Calculated properties

Crystal & Space group & System & Method & V/N [Å3/atom] \\
\hline
Sr2ZrSnO6 & C2/m & +0.75% biaxial strain in the (001) plane & SevenNet-0 (machine-learned potential) & 14.2 \\
AgInSn$_2$ & No. 187 & - & MACE-MPA-0 (machine-learned potential) & 27.1 \\
Hf$_5$SnN$_6$ & No. 12 & +2.4% biaxial strain in the (010) plane & MACE-MPA-0 (machine-learned potential) & 12.4 \\
CsCl-type RhAl & - & - & LDA & 12.8 \\
LaSiGeTaO8 & I-4m2 & - & SevenNet-0 (machine-learned potential) & 12.6 \\
SnCdS2 & P4/mmm & - & vdW-DF-C09 & 21.9 \\
MnZn$_4$S$_5$ & No. 156 & -0.8% biaxial strain in the (11-20) plane & GGA-PBE & 20.4 \\
Mo$_2$SSe$_2$Te & No. 156 & P3m1 order with 27% unlike pairs & MACE-MPA-0+D3(BJ) (machine-learned potential) & 20.6 \\
Li$_2$InGa$_2$As & No. 156 & - & GGA-PBEsol & 19.1 \\
Tb$_2$Ni$_3$Zn$_4$Ga$_5$ & No. 63 & - & GGA-PBE & 15.9 \\
L12 PdAu3 & Pm-3m & - & LDA & 15.9 \\
Ta$_5$W$_2$C$_7$ & No. 166 & -1% uniaxial strain along [1-100] & r²SCAN & 10.9 \\
Li2Mg4CoAu & R-3m & +2.4% uniaxial strain along [0001] & GGA-PBEsol & 16.6 \\
W$_2$MoGeSi$_5$ & No. 8 & - & PET-OMAD-S (machine-learned potential) & 13.6 \\
PdAu$_4$Cu$_3$Sn$_4$ & No. 12 & +1.6% uniaxial strain along [010] & LDA & 17.5 \\
Zr3N2O3 & Cmcm & - & PET-OMAD-S (machine-learned potential) & 14.1 \\